Calculated properties

V4CoSe8 (space group C2/m) / HISS / computed band gap Eg: 0.0 eV
CaAuZn2Ge (space group I4mm) / PBEsol / computed band gap Eg: 0.0 eV
SeOCl2 (space group P21/m) / HSE06+D3 / computed band gap Eg: 4.4 eV
C12H4P2Se2 (space group P-1), under 6 GPa pressure / rVV10 (remark: doubtful: the cell isn't fully relaxed) / computed band gap Eg: 0.1 eV
Fe2Pt7 (space group P-31m) / WC / computed band gap Eg: 0.0 eV
Sr2Cu2O5 (space group Pbam), uniaxial strain ∥ [100]: -1.2% / r2SCAN / computed band gap Eg: 0.0 eV
SiBi4Se7 (space group P-3m1) / rVV10 / computed band gap Eg: 0.2 eV
C14H14Cl2N2OCd (space group P-1) / rVV10 / computed band gap Eg: 1.9 eV